DFT (r2SCAN) predicts that HfZrO4 (P-4m2) has a first-step mass gain due to Si uptake of 16.8 %.